Crystal & System & Functional & Remark & Interatomic F-Al distance in the activated complex (bond made by the reaction) [angstrom] & Interatomic C-O distance in the activated complex (bond made by the reaction) [angstrom] & C-F separation at the saddle point (bond broken in the reaction) [angstrom] & Lower limit of the imaginary vibrational frequency at the transition state [1/cm] \\
\hline
α-Al2O3 (0001), clean surface & ligand transfer O* + COF2 → O-COF* + F*, which hands F to a top Al atom (originally bonded to 3 O), 1.37 nm² cell & r²SCAN+rVV10 & the saddle covers only a later part of the step & 1.99 & 1.37 & 1.64 & 200 \\